{"formula": "hcp Sn", "sg": "P63/mmc", "case": "(0001) surface, 16.0 Å film", "xc": "DFT-HSE06", "work function φ [eV]": 4.3, "experiment": "Sn (I41/amd): work function 4.39 eV (mean of literature values)"}